Calculated properties

r2SCAN+rVV10+SOC run on TiBr₂ (space group C2/m), sheet, 2-layer finished: theoretical Eg^dir = 0.392 eV
MACE-MPA-0 (machine-learned potential) run on PbSbO₂I (space group P2₁/m) finished: softest optical mode frequency at q = 0 (negative if unstable) = 41.53 cm-1
HSEsol run on HfRh₄Ga₃ (space group P4/mmm), neutral rhodium-on-gallium antisite defect (site 1 of 3), 32 atoms/cell finished: density of states within about 0.4 eV of the Fermi energy = 0.293 states/eV per atom
DFT (r2SCAN) run on BaScCuSe₃ (space group P2₁/m), substitutional antimony impurity at the selenium site (next to 1 Cu and 2 Sc), 1-in-12 replacement finished: ΔE_sub = 3.0 eV
PBEsol+SOC run on fluorite CeO₂, neutral cerium vacancy, 48 atoms/cell finished: net spin magnetisation per cell = 3.941 Bohr magnetons, highest spin magnetic moment among all atomic sites = 0.312 Bohr magnetons, largest orbital moment magnitude on any atom = 0.006 Bohr magnetons
DFT (r2SCAN) run on hexagonal CsAlF₄, substitutional tin impurity at the aluminum site, 1-in-6 replacement finished: net spin magnetisation per cell = 1 Bohr magnetons, highest spin magnetic moment among all atomic sites = 0.243 Bohr magnetons
hybrid DFT (HSE06) run on Ag₂AlBSe₄ (space group I-4), substitutional phosphorus impurity at the selenium site, 1-in-16 replacement finished: theoretical largest gap near EF = 1.970 eV, theoretical HOMO-LUMO gap = 0.000 eV
MACE-MPA-0 (machine-learned potential) run on NbRuPt₂ (space group P4/mmm) finished: second-order elastic constant C44 = 175.5 GPa, Poisson's ratio (Voigt–Reuss–Hill average) = 0.295
hybrid DFT (HSE06) run on Cd₂SeTe (space group Cm), substitutional indium impurity at the cadmium site (site 3 of 4), 1-in-16 replacement finished: theoretical largest gap near EF = 0.935 eV, theoretical HOMO-LUMO gap = 0.000 eV
DFT (LDA) run on NiTi (space group Pnma), (010) surface, 8.1 Å film finished: density of states within about 0.2 eV of the Fermi energy = 1.213 states/eV per atom
v2-sregTM run on Pu (space group Fddd), (110)-oriented surface, thickness t = 10.3 Å finished: density of states within about 0.2 eV of the Fermi energy = 2.371 states/eV per atom
optB86b-vdW run on HfSnS3Se (space group P-1), As substituting for S (site 1 of 3), 1 in 12 (remark: doubtful: the moment doesn't fit the electron count, so bands are partly filled on this k-mesh) finished: theoretical largest gap near EF = 0.427 eV, theoretical HOMO-LUMO gap = 0.000 eV
r2SCAN+rVV10 run on ZrMoTe₄ (space group Cm) finished: E_form = -0.5 eV atom⁻¹
MVS run on Ag2SnTiS4 (space group Pmn21) finished: theoretical energy gap = 1.4 eV
DFT (r2SCAN) run on MgSc₂In (space group Pmmm), neutral magnesium self-interstitial, 32 atoms/cell finished: max. displacement of host atoms = 0.569 Å
DFT (r2SCAN) run on spinel Ni₂GeO₄, substitutional gold impurity at the nickel site, 1-in-8 replacement (remark: doubtful: the moment doesn't fit the electron count, so bands are partly filled on this k-mesh) finished: net spin magnetisation per cell = 14.88 Bohr magnetons, highest spin magnetic moment among all atomic sites = 1.683 Bohr magnetons
DFT (r2SCAN) run on Na4AgCl5 (space group R-3m), (11-20) surface, 5.9 Å film finished: electron affinity χ = 2.0 eV
r2SCAN+rVV10 run on Pb₄GeTe₅ (space group I4), (110)-oriented surface, thickness t = 14.2 Å finished: theoretical energy gap = 1.3 eV
DFT (r2SCAN) run on GaAl5As4Sb2 (space group P2), Se substituting for As (site 3 of 3), 6.25% Se finished: lattice parameter a = 5.854 Å, unit-cell parameter b = 5.850 Å, length of lattice vector c = 9.214 Å, average distance from the dopant site to its 4 nearest neighbors = 2.578 Å, relative variation of the volume per atom = 0.250 %
r2SCAN0 run on zinc-blende ScN (space group F-43m) finished: theoretical energy gap = 4.6 eV [measured: ScN (Fm-3m): band gap = 0.9 eV]
DFT (r2SCAN) run on Cd2ZnSeTe2 (space group P3m1), Sb substituting for Te (site 3 of 4), 1 in 16 (remark: doubtful: the moment doesn't fit the electron count, so bands are partly filled on this k-mesh) finished: net spin magnetisation per cell = 0.556 Bohr magnetons, highest spin magnetic moment among all atomic sites = 0.150 Bohr magnetons
hybrid DFT (HSE06) run on TiAg₂ (space group P6/mmm), substitutional indium impurity at the silver site, 1-in-18 replacement (remark: doubtful: the cells may differ in a second way, such as a distortion that only some of them made, so their differences needn't come from the stated change) finished: ΔE_sub = -1.0 eV
BEEF-vdW run on TaNb₂ReS₈ (space group Imm2) finished: density of states within about 0.4 eV of the Fermi energy = 0.394 states/eV per atom
DFT (r2SCAN) run on Ga2Te3 (space group I41md) finished: lattice parameter a = 7.753 Å, length of lattice vector c = 11.90 Å